First-principles data

* gaseous AsH2(SiH3), name: (silyl)arsine: binary-encounter-Bethe (BEB) theory on Hartree-Fock orbitals with an ωB97M-V threshold (remark: not checked against measurements) total electron ionization cross section at 70 eV 9.15 Å², total electron ionization cross section at 100 eV 8.42 Å², total electron ionization cross section at 200 eV 6.14 Å², total electron ionization cross section at 500 eV 3.37 Å², total electron ionization cross section at 1000 eV 1.99 Å²
* gaseous InMe2(nPr), name: dimethyl(propyl)indium: binary-encounter-Bethe (BEB) theory on Hartree-Fock orbitals with an ωB97M-V threshold (remark: not checked against measurements) total electron ionization cross section at 70 eV 18.5 Å², total electron ionization cross section at 100 eV 18.0 Å², total electron ionization cross section at 200 eV 14.4 Å², total electron ionization cross section at 500 eV 8.53 Å², total electron ionization cross section at 1000 eV 5.21 Å²
* gaseous CClI, name: chloroiodomethylene: binary-encounter-Bethe (BEB) theory on Hartree-Fock orbitals with an ωB97M-V threshold (remark: not checked against measurements) total electron ionization cross section at 70 eV 9.90 Å², total electron ionization cross section at 100 eV 9.30 Å², total electron ionization cross section at 200 eV 7.00 Å², total electron ionization cross section at 500 eV 3.94 Å², total electron ionization cross section at 1000 eV 2.35 Å²
* gaseous W(O)Me, name: methyloxotungsten: binary-encounter-Bethe (BEB) theory on Hartree-Fock orbitals with an ωB97M-V threshold (remark: not checked against measurements; Hartree-Fock's electronic state may differ from DFT's) total electron ionization cross section at 70 eV 9.16 Å², total electron ionization cross section at 100 eV 8.98 Å², total electron ionization cross section at 200 eV 7.26 Å², total electron ionization cross section at 500 eV 4.34 Å², total electron ionization cross section at 1000 eV 2.65 Å²
* gaseous GaMe2(CH2tBu), name: dimethyl(neopentyl)gallium: binary-encounter-Bethe (BEB) theory on Hartree-Fock orbitals with an ωB97M-V threshold (remark: not checked against measurements) total electron ionization cross section at 70 eV 22.2 Å², total electron ionization cross section at 100 eV 21.7 Å², total electron ionization cross section at 200 eV 17.3 Å², total electron ionization cross section at 500 eV 10.3 Å², total electron ionization cross section at 1000 eV 6.29 Å²
* gaseous Hf(OMe)4, name: tetramethoxohafnium: binary-encounter-Bethe (BEB) theory on Hartree-Fock orbitals with an ωB97M-V threshold (remark: not checked against measurements; Hartree-Fock's electronic state may differ from DFT's) total electron ionization cross section at 70 eV 21.3 Å², total electron ionization cross section at 100 eV 21.3 Å², total electron ionization cross section at 200 eV 17.7 Å², total electron ionization cross section at 500 eV 10.7 Å², total electron ionization cross section at 1000 eV 6.59 Å²
* gaseous As(OEt)3, name: triethoxyarsine: binary-encounter-Bethe (BEB) theory on Hartree-Fock orbitals with an ωB97M-V threshold (remark: not checked against measurements) total electron ionization cross section at 70 eV 22.9 Å², total electron ionization cross section at 100 eV 22.8 Å², total electron ionization cross section at 200 eV 18.6 Å², total electron ionization cross section at 500 eV 11.1 Å², total electron ionization cross section at 1000 eV 6.81 Å²
* gaseous AlMe2(iPr), name: isopropyldimethylaluminium: binary-encounter-Bethe (BEB) theory on Hartree-Fock orbitals with an ωB97M-V threshold (remark: not checked against measurements) total electron ionization cross section at 70 eV 17.5 Å², total electron ionization cross section at 100 eV 16.8 Å², total electron ionization cross section at 200 eV 13.0 Å², total electron ionization cross section at 500 eV 7.49 Å², total electron ionization cross section at 1000 eV 4.50 Å²
* gaseous HfCp2(OH)2, name: bis(cyclopentadienyl)dihydroxohafnium: binary-encounter-Bethe (BEB) theory on Hartree-Fock orbitals with an ωB97M-V threshold (remark: not checked against measurements; Hartree-Fock's electronic state may differ from DFT's) total electron ionization cross section at 70 eV 28.2 Å², total electron ionization cross section at 100 eV 27.7 Å², total electron ionization cross section at 200 eV 22.4 Å², total electron ionization cross section at 500 eV 13.3 Å², total electron ionization cross section at 1000 eV 8.13 Å²
* gaseous Mo(CO)5(PF3), name: pentacarbonyl(trifluorophosphine)molybdenum: binary-encounter-Bethe (BEB) theory on Hartree-Fock orbitals with an ωB97M-V threshold (remark: not checked against measurements; its ionization threshold is unsure; Hartree-Fock's electronic state may differ from DFT's) total electron ionization cross section at 70 eV 21.1 Å², total electron ionization cross section at 100 eV 21.9 Å², total electron ionization cross section at 200 eV 19.1 Å², total electron ionization cross section at 500 eV 12.1 Å², total electron ionization cross section at 1000 eV 7.59 Å²
* gaseous TeH(SH), name: hydrido(sulfanyl)tellurium: binary-encounter-Bethe (BEB) theory on Hartree-Fock orbitals with an ωB97M-V threshold (remark: not checked against measurements) total electron ionization cross section at 70 eV 9.54 Å², total electron ionization cross section at 100 eV 8.72 Å², total electron ionization cross section at 200 eV 6.33 Å², total electron ionization cross section at 500 eV 3.47 Å², total electron ionization cross section at 1000 eV 2.04 Å²
* gaseous GeH2Me, name: dihydrido(methyl)germanium: binary-encounter-Bethe (BEB) theory on Hartree-Fock orbitals with an ωB97M-V threshold (remark: not checked against measurements) total electron ionization cross section at 70 eV 7.49 Å², total electron ionization cross section at 100 eV 6.99 Å², total electron ionization cross section at 200 eV 5.22 Å², total electron ionization cross section at 500 eV 2.92 Å², total electron ionization cross section at 1000 eV 1.74 Å²